hexagonal Na₂MgSn (P6₃/mmc), neutral sodium vacancy defect (VNa), biaxially strained by +1.5% in the (0001) plane, supercell of 32 atoms, pure-element chemical potentials by TPSS (remark: doubtful: it includes the strain energy of another functional's geometry) => E_f 0.79 eV
trigonal ordered Mo₀.₅W₀.₅Se₂ (P3̄m1), neutral antisite selenium on the molybdenum sublattice (SeMo), 36 atoms per supercell, pure elements as reference by MACE-MPA-0+D3(BJ) (machine-learned potential) => E_f 4.12 eV
hexagonal Tl₃Cl₂I (P6̄m2), neutral iodine vacancy defect (VI), 24 atoms per supercell, pure elements as reference by DFT-PBE => E_f 2.58 eV
Sn3SiC4 (P-43m), neutral C vacancy, 32-atom cell, from the pure elements by DFT-PBEsol => E_f 1.53 eV
AuCu3-type YIn3 (Pm-3m), neutral Y-on-In antisite, 32-atom cell, In-rich by DFT-PBE (remark: doubtful) => E_f 1.81 eV
cubic AgInCr₄Se₈ (F4̄3m), neutral antisite silver on the chromium sublattice (AgCr), 28 atoms per supercell, pure elements as reference by PET-OMat-S (machine-learned potential) => E_f 1.80 eV
HfTi3O8 (C2/m), neutral Hf-on-Ti antisite (site 1 of 2), 36-atom cell, from the pure elements by DFT-PBEsol (remark: doubtful) => E_f -1.37 eV
InGaAlN3 (P3m1), neutral N interstitial, 36-atom cell, from the pure elements by PET-OMat-S (machine-learned potential) => E_f 3.06 eV
zinc-blende CdTe (F-43m), neutral Te-on-Cd antisite, 32-atom cell, Cd-rich by DFT (LDA) => E_f 3.01 eV
trigonal TiSiC₂ (P3m1), neutral antisite carbon on the silicon sublattice (CSi) (site 2 of 4), 48 atoms per supercell, pure elements as reference by DFT (LDA) (remark: doubtful: it includes the strain energy of another functional's geometry) => E_f 4.49 eV
trigonal ordered Cd₀.₂₅Zn₀.₇₅O (P3m1), neutral zinc vacancy defect (VZn) (site 1 of 3), 32 atoms per supercell, pure elements as reference by DFT (LDA) (remark: doubtful: it includes the strain energy of another functional's geometry) => E_f 5.61 eV
rhombohedral MgZnGe₂O₆ (R3), neutral antisite germanium on the zinc sublattice (GeZn), 40 atoms per supercell, pure elements as reference by DFT-PBEsol => E_f 2.08 eV
monoclinic CoAuSi₄ (C2/m), neutral antisite silicon on the gold sublattice (SiAu), biaxially strained by -0.8% in the (101̄0) plane (ordered-cell indices), supercell of 24 atoms, chemical potentials of the pure elements by DFT-PBEsol (remark: doubtful: it includes the strain energy of another functional's geometry) => E_f 0.42 eV
monoclinic ZrS₂ (P2₁/c), neutral interstitial copper (Cuᵢ), in the sulfur-rich limit, using a cell of 24 atoms by vdW-DF2 (remark: doubtful: it includes the strain energy of another functional's geometry) => E_f 1.26 eV
L12 Cu₃Au (Pm3̄m), neutral gold vacancy defect (VAu), in the copper-rich limit, using a cell of 32 atoms by DFT-PBE => E_f 1.27 eV
monoclinic ordered Sn₀.₁₂₅Si₀.₈₇₅C (Pm), neutral silicon vacancy defect (VSi) (site 4 of 7), 32 atoms per supercell, pure elements as reference by PET-OMat-S (machine-learned potential) => E_f 7.01 eV
monoclinic Cd₂Sn₃O₈ (C2/m), neutral antisite cadmium on the tin sublattice (CdSn) (site 2 of 2), 26 atoms per supercell, pure elements as reference by MS2 (remark: doubtful: it includes the strain energy of another functional's geometry) => E_f 5.13 eV
Ni2Al5 (C2/m), neutral Al vacancy (next to 8 Al and 5 Ni), 28-atom cell, Ni-rich by PET-OMat-S (machine-learned potential) => E_f 0.41 eV
trigonal ordered CdS₀.₇₅Se₀.₂₅ (P3m1), neutral sulfur vacancy defect (VS) (site 3 of 3), 32 atoms per supercell, pure elements as reference by DFT-PBEsol => E_f 2.80 eV
trigonal ZrTa₂C₃ (P3̄m1), neutral tantalum vacancy defect (VTa), 24 atoms per supercell, pure elements as reference by DFT (LDA) (remark: doubtful: it includes the strain energy of another functional's geometry) => E_f 6.54 eV
orthorhombic TiTaAl₆ (Cmmm), neutral titanium vacancy defect (VTi), 32 atoms per supercell, pure elements as reference by PET-OMAD-S (machine-learned potential) => E_f 2.25 eV
Hf₂ZrS₆, neutral hafnium vacancy defect (VHf) in a sheet, 36 atoms per supercell, pure elements as reference by PET-OMat-S (machine-learned potential) (remark: doubtful: the cell's symmetry or starting geometry may have kept it from a lower structure) => E_f 9.14 eV
La5Sb3 (P63/mcm), neutral La interstitial, 32-atom cell, Sb-rich by PET-OMAD-S (machine-learned potential) => E_f 1.51 eV
cubic Cu₇Ni (Fm3̄m), neutral nickel vacancy defect (VNi), in the nickel-rich limit, using a cell of 32 atoms by DFT-PBEsol => E_f 1.41 eV